Crystal, System, Functional, Remark, Result
"(0001) face of wurtzite-structure ZnO after hydroxylation, carrying 5.6 OH bridges per nm²", "Cl atom (bonded to Si; accepting an H bond from O) of intact adsorbed SiHCl3, adsorbed at a surface density of 0.92 × 10¹⁴ per cm²", r2SCAN ΔSCF on r2SCAN+rVV10 geometries, "its lab check passed, but had no case like this; the slab has an unscreened polarization field; the slab's own field lowers the top's lines by roughly 0.2 eV against the substrate's; at best metastable, as a reacted form is lower; a bond of the surface opens", binding energy Eb of the chlorine 2p3/2 level with respect to the vacuum level of the surface without adsorbates (calibrated to one measured line) 202.18 eV
fluorinated m-HfO2(001) with 7.6 bridging F/nm², "Cl atom (bonded to B, and to Hf of the surface) of intact adsorbed BCl3, adsorbed at a surface density of 0.95 × 10¹⁴ per cm²", HSE06 ΔSCF on r2SCAN+rVV10 geometries, "its lab check passed, but had no case like this; one of several forms of this termination; the surface is metastable, as it has a lower form; partly dissociated, with a bond stretched by over 18%", binding energy Eb of the chlorine 2p3/2 level with respect to the vacuum level of the surface without adsorbates (calibrated to one measured line) 204.43 eV
clean TiN(100), "Cl atom (in CH3Cl2Si; bonded to Si, and to Ti of the surface; one of 2 alike) of reacted SiMeCl3 (split into CH3Cl2Si (on Ti) and Cl (on Ti)), adsorbed at a surface density of 0.86 × 10¹⁴ per cm²", RPBE ΔSCF on r2SCAN+rVV10 geometries, "its lab check passed, but had no case like this; other products may be lower", "Cl 2p3/2 binding energy (referenced to the Fermi level, calibrated to one measured line) 199.73 eV"
Si(100)-(2×1):F with F–Si–Si–F dimers, "Cl atom (bonded to Al) of intact adsorbed AlMe2Cl, adsorbed at a surface density of 0.85 × 10¹⁴ per cm²", HSE06 ΔSCF on r2SCAN+rVV10 geometries, "its lab check passed, but had no case like this; at best metastable, as a reacted form is lower", binding energy Eb of the chlorine 2p3/2 level with respect to the vacuum level of the surface without adsorbates (calibrated to one measured line) 204.37 eV
"hydroxylated hexagonal La2O3(0001), with 10.0 OH per nm²", "Cl atom (in Cl3Zr; bonded to Zr, and to La of the surface; accepting 2 H bonds from O; one of 2 alike) of the adsorbed product of the step O-H* + ZrCl4 → O-ZrCl3* + HCl, coverage 0.83 per nm²", PBEsol ΔSCF on r2SCAN+rVV10 geometries, "its lab check passed, but had no case like this; one of several forms of this termination; the surface is metastable, as it has a lower form; the product may have lower forms; a little less sure, as it converged slowly", binding energy Eb of the chlorine 2p3/2 level with respect to the vacuum level of the surface without adsorbates (calibrated to one measured line) 202.25 eV
"GaN(10-10), with one F on each top Ga and one H on each top N", "Cl atom (bonded to Ga of the surface; accepting an H bond from N) of reacted SiMe3Cl (split into C3H9FSi (with F from the slab, with no bond to the surface) and Cl (on Ga)), coverage 1.01 per nm²", r2SCAN ΔSCF on r2SCAN+rVV10 geometries, "its lab check passed, but had no case like this; other products may be lower", binding energy Eb of the chlorine 2p3/2 level with respect to the vacuum level of the surface without adsorbates (calibrated to one measured line) 205.02 eV
hydroxylated α-Al2O3(0001) (15.3 bridging OH/nm²), "Cl atom (in CH3AlClO3; bonded to Al; accepting 2 H bonds from O) of the adsorbed product of the step O-AlMeCl* + O3 → O-AlCl(CH2-OOOH)* (earlier: AlMe2Cl monomer binds at O-H and loses Me as CH4), adsorbed at a surface density of 0.73 × 10¹⁴ per cm²", PBEsol ΔSCF on r2SCAN+rVV10 geometries, "its lab check passed, but had no case like this; the product may have lower forms", binding energy Eb of the chlorine 2p3/2 level with respect to the vacuum level of the surface without adsorbates (calibrated to one measured line) 202.36 eV
bare 4H-SiC(11-20), "Cl atom (in ClH2Si; bonded to Si, and to Si of the surface) of reacted SiH2Cl2 (split into ClH2Si (on C and Si) and Cl (on Si)), coverage 0.93 per nm²", r2SCAN ΔSCF on r2SCAN+rVV10 geometries, "its lab check passed, but had no case like this; other products may be lower", binding energy Eb of the chlorine 2p3/2 level with respect to the vacuum level of the surface without adsorbates (calibrated to one measured line) 206.06 eV
bare Rh(111), "Cl atom (bonded to 3 Rh of the surface; one of 2 alike) of reacted MoOCl4 (split into Cl2MoO (on Rh) and 2 × Cl (on Rh)), coverage 1.01 per nm²", r2SCAN ΔSCF on r2SCAN+rVV10 geometries, "its lab check passed, but had no case like this; other products may be lower", "Cl 2p3/2 binding energy (referenced to the Fermi level, calibrated to one measured line) 198.57 eV"
bare monoclinic ZrO2(-111), "Cl atom (in Cl3Ge; bonded to Ge, and to Zr of the surface; one of 2 alike) of reacted GeCl4 (split into Cl3Ge (on O and Zr) and Cl (on Zr)), coverage 0.75 per nm²", HSE06 ΔSCF on r2SCAN+rVV10 geometries, "its lab check passed, but had no case like this; other products may be lower", binding energy Eb of the chlorine 2p3/2 level with respect to the vacuum level of the surface without adsorbates (calibrated to one measured line) 205.44 eV
bare zinc-blende ZnS(110), "Cl atom (in Cl3Si; bonded to Si, and to Zn of the surface) of reacted SiCl4 (split into Cl3Si (on S and Zn) and Cl (on Zn)), adsorbed at a surface density of 0.82 × 10¹⁴ per cm²", r2SCAN ΔSCF on r2SCAN+rVV10 geometries, "its lab check passed, but had no case like this; other products may be lower", binding energy Eb of the chlorine 2p3/2 level with respect to the vacuum level of the surface without adsorbates (calibrated to one measured line) 205.25 eV
Ru(0001) with one hcp-bound O atom per four top-layer Ru atoms (2×2 periodicity), "Cl atom (bonded to Si, and to Ru of the surface) of intact adsorbed SiMeCl3, adsorbed at a surface density of 0.99 × 10¹⁴ per cm²", RPBE ΔSCF on r2SCAN+rVV10 geometries, "its lab check passed, but had no case like this; at best metastable, as a reacted form is lower", "Cl 2p3/2 binding energy (referenced to the Fermi level, calibrated to one measured line) 199.99 eV"
bare Ir(111), "Cl atom (bonded to W) of intact adsorbed WCl5, coverage 0.98 per nm²", PBEsol ΔSCF on r2SCAN+rVV10 geometries, "its lab check passed, but had no case like this; a charge-transfer final state, so the main line may lie higher", "Cl 2p3/2 binding energy (referenced to the Fermi level, calibrated to one measured line) 197.83 eV"
(0001) surface of AlN with three fluorine atoms for every four outermost aluminum atoms, "Cl atom (bonded to Al) of intact adsorbed AlCl3, adsorbed at a surface density of 1.00 × 10¹⁴ per cm²", r2SCAN ΔSCF on r2SCAN+rVV10 geometries, "its lab check passed, but had no case like this; the slab has an unscreened polarization field; partly dissociated, with a bond stretched by over 18%; the slab's own field lowers the top's lines by roughly 0.55 eV against the substrate's; at best metastable, as a reacted form is lower; a bond of the surface opens", binding energy Eb of the chlorine 2p3/2 level with respect to the vacuum level of the surface without adsorbates (calibrated to one measured line) 205.23 eV
"hydroxylated anatase TiO2(001), with 4.7 terminal OH per nm²", "Cl atom (bonded to Al; accepting an H bond from O) of intact adsorbed AlMe2Cl, coverage 0.78 per nm²", HSE06 ΔSCF on r2SCAN+rVV10 geometries, "its lab check passed, but had no case like this; the real surface's full reconstruction is left out; at best metastable, as a reacted form is lower", binding energy Eb of the chlorine 2p3/2 level with respect to the vacuum level of the surface without adsorbates (calibrated to one measured line) 203.74 eV
hydroxylated bixbyite Y2O3(111) surface with 3.1 bridging OH groups per nm², "Cl atom (in Cl3Hf; bonded to Hf; accepting an H bond from O) of reacted HfCl4 (split into Cl3Hf (on O and Y) and Cl (on Y)), adsorbed at a surface density of 0.52 × 10¹⁴ per cm²", PBEsol ΔSCF on r2SCAN+rVV10 geometries, "its lab check passed, but had no case like this; other products may be lower", binding energy Eb of the chlorine 2p3/2 level with respect to the vacuum level of the surface without adsorbates (calibrated to one measured line) 202.25 eV
hydroxylated (111) surface of MgO with a bridging OH coverage of 13.1 nm⁻², "Cl atom (bonded to Si; accepting 2 H bonds from O; Cl-Si 2.25 Å) of intact adsorbed SiH2Cl2, adsorbed at a surface density of 1.09 × 10¹⁴ per cm²", PBEsol ΔSCF on r2SCAN+rVV10 geometries, "its lab check passed, but had no case like this; at best metastable, as a reacted form is lower; a bond of the surface opens", binding energy Eb of the chlorine 2p3/2 level with respect to the vacuum level of the surface without adsorbates (calibrated to one measured line) 201.64 eV
"p(2×1)-O/W(110) (0.5 ML, threefold hollow)", "Cl atom (in Cl3Hf; bonded to Hf, and to 2 W of the surface) of the adsorbed product of the step HfCl4 → HfCl3* + Cl*, adsorbed at a surface density of 0.88 × 10¹⁴ per cm²", PBEsol ΔSCF on r2SCAN+rVV10 geometries, "its lab check passed, but had no case like this; the product may have lower forms", "Cl 2p3/2 binding energy (referenced to the Fermi level, calibrated to one measured line) 199.00 eV"
clean NiAl(110), "Cl atom (bonded to W, and to Al of the surface; Cl-W 2.73 Å, Cl-surface Al 2.26 Å; one of 2 alike) of intact adsorbed WCl6, adsorbed at a surface density of 1.08 × 10¹⁴ per cm²", PBEsol ΔSCF on r2SCAN+rVV10 geometries, "its lab check passed, but had no case like this; partly dissociated, with a bond stretched by over 18%; may be in another magnetic state; at best metastable, as a reacted form is lower", "Cl 2p3/2 binding energy (referenced to the Fermi level, calibrated to one measured line) 198.38 eV"
Si0.5Ge0.5(100)-(2×1) with the dangling bond of every dimer atom saturated by one Cl, "surface Cl atom (bonded to Si and Ge; 0.8 Å below the adsorbate-free surface's top heavy atom) beside intact adsorbed O2, adsorbed at a surface density of 0.82 × 10¹⁴ per cm²", HSE06 ΔSCF on r2SCAN+rVV10 geometries, "one random arrangement of the alloy; at best metastable, as a reacted form is lower; a bond of the surface opens", binding energy Eb of the chlorine 2p3/2 level with respect to the vacuum level of the surface without adsorbates (calibrated to one measured line) 205.68 eV
"siloxane-bridged α-quartz SiO2(0001), bare", "Cl atom (bonded to Al; one of 3 alike) of intact adsorbed AlCl3, adsorbed at a surface density of 0.70 × 10¹⁴ per cm²", PBEsol ΔSCF on r2SCAN+rVV10 geometries, "its lab check passed, but had no case like this", binding energy Eb of the chlorine 2p3/2 level with respect to the vacuum level of the surface without adsorbates (calibrated to one measured line) 204.51 eV
"amorphous Si2N2O surface bearing 1.7 NH2, 3.4 OH and 3.4 NH nm⁻²", "Cl atom (bonded to Al; accepting 2 H bonds from O) of intact adsorbed AlMe2Cl, adsorbed at a surface density of 0.85 × 10¹⁴ per cm²", HSE06 ΔSCF on r2SCAN+rVV10 geometries, "its lab check passed, but had no case like this; one small patch, and a learned potential made the glass; the surface is metastable, as it has a lower form", binding energy Eb of the chlorine 2p3/2 level with respect to the vacuum level of the surface without adsorbates (calibrated to one measured line) 203.91 eV
bare Cu(100), "Cl atom (in Cl3Si; bonded to Si) of reacted SiCl4 (split into Cl3Si (on Cu) and Cl (on Cu)), coverage 0.99 per nm²", r2SCAN ΔSCF on r2SCAN+rVV10 geometries, "its lab check passed, but had no case like this; other products may be lower", "Cl 2p3/2 binding energy (referenced to the Fermi level, calibrated to one measured line) 199.28 eV"
adsorbate-free Co(0001), "Cl atom (bonded to 3 Co of the surface; one of 2 alike) of reacted GaCl3 (split into ClGa (on Co) and 2 × Cl (on Co)), adsorbed at a surface density of 1.19 × 10¹⁴ per cm²", r2SCAN ΔSCF on r2SCAN+rVV10 geometries, "its lab check passed, but had no case like this; other products may be lower", "Cl 2p3/2 binding energy (referenced to the Fermi level, calibrated to one measured line) 198.67 eV"
"clean NiSi(010) (Pnma setting, b the shortest axis)", "Cl atom (bonded to Si, and to Ni of the surface) of intact adsorbed SiMe2Cl2, adsorbed at a surface density of 0.89 × 10¹⁴ per cm²", r2SCAN ΔSCF on r2SCAN+rVV10 geometries, "its lab check passed, but had no case like this; the thin slab distorts; the surface is metastable, as it has a lower form; at best metastable, as a reacted form is lower", "Cl 2p3/2 binding energy (referenced to the Fermi level, calibrated to one measured line) 200.41 eV"
"bare cubic TaN(100), distorted", "Cl atom (in Cl4MoO; bonded to Mo, and to Ta of the surface; one of 3 alike) of reacted MoOCl4 (split into Cl4Mo (on N and Ta) and O (on Ta)), coverage 0.65 per nm²", RPBE ΔSCF on r2SCAN+rVV10 geometries, "its lab check passed, but had no case like this; the thin slab distorts; the surface is metastable, as it has a lower form; the slab is probably too thin, so it may be 0.4 eV off; other products may be lower", "Cl 2p3/2 binding energy (referenced to the Fermi level, calibrated to one measured line) 199.21 eV"
β-Si3N4 (0001) with surface densities of 6.0 nm⁻² for NH2 and 6.0 nm⁻² for NH, "Cl atom (in a molecule with no bond to the surface; bonded to Hf; one of 2 alike) of intact adsorbed HfCp2Cl2, adsorbed at a surface density of 0.67 × 10¹⁴ per cm²", r2SCAN ΔSCF on r2SCAN+rVV10 geometries, "its lab check passed, but had no case like this", binding energy Eb of the chlorine 2p3/2 level with respect to the vacuum level of the surface without adsorbates (calibrated to one measured line) 203.11 eV
clean Si-Co-Si trilayer-terminated CoSi2(111), "Cl atom (in Cl2OW; bonded to W) of reacted WOCl4 (split into Cl2OW (on Co and Si), Cl (on Si) and Cl (on Co and Si)), adsorbed at a surface density of 0.91 × 10¹⁴ per cm²", PBEsol ΔSCF on r2SCAN+rVV10 geometries, "its lab check passed, but had no case like this; other products may be lower", "Cl 2p3/2 binding energy (referenced to the Fermi level, calibrated to one measured line) 198.02 eV"
bare β-Ga2O3(010), "Cl atom (bonded to Si, and to Ga of the surface) of intact adsorbed SiMe3Cl, coverage 0.73 per nm²", r2SCAN ΔSCF on r2SCAN+rVV10 geometries, "its lab check passed, but had no case like this; the surface is metastable, as it has a lower form; at best metastable, as a reacted form is lower", binding energy Eb of the chlorine 2p3/2 level with respect to the vacuum level of the surface without adsorbates (calibrated to one measured line) 206.31 eV
bare Ag(111), "Cl atom (in Cl4Mo; bonded to Mo, and to 2 Ag of the surface) of the adsorbed product of the step MoCl5 → MoCl4* + Cl*, coverage 0.87 per nm²", RPBE ΔSCF on r2SCAN+rVV10 geometries, "its lab check passed, but had no case like this; may be in another magnetic state; the product may have lower forms", "Cl 2p3/2 binding energy (referenced to the Fermi level, calibrated to one measured line) 197.08 eV"
Al2SiO5 on GaN(0001), added Cl atom (bonded to 1 Ga at 2.19 Å and 1 Al at 2.58 Å with an angle of 138°; 0.9 Å into the amorphous Al2SiO5 from the interface at the Ga face (0001) of GaN) at a Ga dangling bond (backed by three N) with added Cl (charge 0; 0.1 Å into the GaN from the interface at the Ga face (0001) of GaN) in a stack, PBEsol ΔSCF on HSE06 geometries, atoms' shifts narrowly missed their lab check; one small model of the interface; includes a wider rearrangement of the stack, Cl 2p3/2 BE referenced to the GaN VBM (calibrated to a single experimental peak) 197.40 eV
m-ZrO2(010) with TiN(001) top and bottom electrodes and 5.5 additional O atoms per nm², added Cl atom (bonded to 5 Ti at 2.45 to 2.50 Å; in the electrode's outer plane) at Cl on N's site (in the electrode's outer plane) in a stack, LAK ΔSCF on r2SCAN geometries, atoms' shifts narrowly missed their lab check; one small model of the interface; the oxide's binding energies are probably too high, "Cl 2p3/2 BE (vs. EF, calibrated to one measured line) 200.46 eV"